DFT results

Task: estimate the DFT (PBE) result for In6GaAs7 (space group R3m) (+0.5% biaxial strain in the (0001) plane).
Answer: computed VBM–CBM gap 0.00 eV